First-principles data

NiCo2Ga3 (P4/mmm) was studied in GGA-PBEsol, where its formation energy equals -0.35 eV per atom.
AuCaBaAs (F-43m) was studied in TM, where its formation energy equals -0.87 eV per atom.
Within rMS-RPBEl, TaAu (Pm-3m) (1 + 1 superlattice) is found to have a formation energy of 0.13 eV per atom.
AuCuIn2Te4 (I-42m) was studied in r²SCAN+SOC, where its formation energy equals -0.32 eV per atom.